Simulation summary

Formula & Symmetry & Case & Method & Remark & Result \\
\hline
sinoite (Si$_2$N$_2$O) & - & N$_\text{O}$–B$_\text{Si}$, charge +1, spin 1/2, about C1 symmetry, nucleus: O with 2 Si at 1.60 to 1.64 Å, 4.02 Å from the atom with the most spin & HSE & - & smallest-magnitude principal value of the ¹⁷O hyperfine tensor 0.56 MHz; ¹⁷O HFC principal value A$_{ii}$ (second largest in magnitude) 0.70 MHz; ¹⁷O A-tensor eigenvalue of largest magnitude -3.09 MHz; core-polarisation term of the isotropic ¹⁷O HFCC 0.92 MHz \\
Mo substituting for Co at the coincidence interface of Si-terminated CoSi2(111) with Ta-terminated WC-type TaN(0001) & - & one solute atom per 0.86 nm², matched at 7:12 surface cells, rotated by 10.9°, TaN strained by -2.2% and -2.2% & r²SCAN & not checked against measurements; an idealized interface, with no sites tried inside the TaN; the conductor would break within itself first & free-surface segregation energy from its most stable form, off the lattice sites beside an empty Co site, in bulk CoSi2 (negative if bound) (solute on the TaN fracture surface) 0.43 eV \\
non-crystalline AlF$_3$ & - & ligand transfer F* + AlH(CH3)2 → H* + AlF(CH3)2, which hands H to a top Al atom (originally bonded to 5 F), 1.39 nm² surface cell & rev-vdW-DF2//r2SCAN+rVV10 & not checked against measurements; one site of one small amorphous model & ΔE$_{min}$ of the bound states found relative to the separated reactants -2.07 eV; E(separated products) − E(most strongly bound state found) 1.85 eV \\
bare Pd(111) & - & ordered monolayer of the thiol C6H6S (R-SH → RS* + ½ H2, R = phenyl), 3.81 molecules per nm², 2 per cell & optB88-vdW on rev-vdW-DF2 geometries & not checked against measurements; r2SCAN+rVV10's magnetism here may be an artefact; noisy by about 0.05 eV & φ (uncoated substrate) 5.57 eV \\
Mo & Im$\bar{3}$m, no. 229 & ordered alloy with Nb substituting for 1 of 16 Mo atoms, neutral Mo$_{15}$Nb supercell, space group Pm-3m, uniaxial tension along [100], transverse stresses relaxed & r²SCAN & - & lateral strain in the [010] direction at 1% elongation -0.3 %; lateral strain in the [010] direction at 2.5% elongation -0.6 %; lateral strain in the [010] direction at 5% elongation -1.2 %; lateral strain in the [010] direction at 7.5% elongation -1.8 %; lateral strain in the [010] direction at 10% elongation -2.4 %; lateral strain in the [010] direction at 12.5% elongation -3.2 % \\
a-InGaZnO$_4$ with OH coverage of 6.9 nm⁻² & - & O atom (in C5H14NOSn; bonded to H and Sn; donating an H bond to O) of the adsorbed product of the step O-Sn(iPr)(NMe2)2* + H2O → O-Sn(iPr)(NMe2)(OH)* + HNMe2 (earlier: Sn(iPr)(NMe2)3 binds at O-H and loses NMe2 as HNMe2), adsorbate coverage of 0.86 per nm² & r2SCAN on r2SCAN+rVV10 geometries & one small patch, and a learned potential made the glass; the surface is metastable, as it has a lower form; the product may have lower forms & ground-state Bader charge of O -1.26 e; q$_{Bader}$(O) with the core hole (hole charge included) -0.88 e; Bader electrons gained by the adsorbate upon core-hole creation (overestimates the charge transfer) 0.19 \\
Ge & - & O$_\text{i}$–N$_\text{Ge}$, at the measured lattice, charge -1, C1 symmetry, local vibrational mode: the 4th highest of 4 & r²SCAN & - & fractional contribution of the defect's oxygen atom to the kinetic energy of the mode 0.56; mode KE fraction on one Ge (1.76 Å from defect O) 0.21; mode KE fraction on one Ge (1.80 Å from defect O) 0.20; angular deviation from ⟨111⟩ of the motion of the oxygen atom in the defect 18 ° \\
clean Rh(111) & - & band of the antisymmetric Ti-Cl stretch of Cl bonded to Rh and Ti (one mode per cell) at the reacting site before the step TiCl3* → TiCl2* + Cl* (earlier: TiCl4 dissociates at its bond to Cl), cell area 1.0 nm² & GGA-PBEsol & such values missed their lab check in r2SCAN+rVV10 & harmonic frequency 367 cm-1 \\
amorphous In-Ga-Zn oxide (In:Ga:Zn = 2:1:3) & - & O atom (bonded to 2 Ga and 1 Zn; to 1 Ga and 2 Zn without the defect; 3.24 Å from the defect) at interstitial H (charge -1; as a hydroxyl; nearest metals Ga at 2.3 Å, Zn at 2.6 Å, Ga at 2.6 Å, In at 2.8 Å and In at 2.8 Å) & HSE06 on r2SCAN geometries & such values missed their lab check; a learned potential made the glass; metals trap two of the electrons, and in HSE06 such forms are almost never as stable as charge +1; includes a lasting rearrangement of the glass & C_Q(¹⁷O) 6.03 MHz \\
reactant complex of the gas-phase ligand exchange Ti(N(CH3)2)2Cl2 + AlH3 → TiH(N(CH3)2)2Cl + AlH2Cl & - & S = 0 & PW6B95-D3(BJ)//ωB97X-D3(BJ) & not checked against measurements & enthalpy relative to the separated reactants at 298 K -135.7 kJ/mol \\
cubic In$_2$O$_3$ & - & Ru$_\text{In}$, charge +1, spin 1, on the In site with 6 O at a mean 2.18 Å, about Ci symmetry, nucleus: In with 6 O at 2.12 to 2.29 Å, 3.34 Å from the atom with the most spin, mean of 2 alike & DD-PBE0 on HSE06 geometries & the sign means little, as η is near 1 & ¹¹⁵In nuclear quadrupole coupling constant -134 MHz \\
gaseous neopentane & - & C atom (bonded to 3 H and C; one of 4 alike), in the isolated-molecule limit & all-electron r2SCAN ΔSCF on r2SCAN+rVV10 geometries & - & carbon 1s core-electron binding energy shift (ΔCEBE) from C bonded to 4 H in gaseous CH$_4$ -0.57 eV \\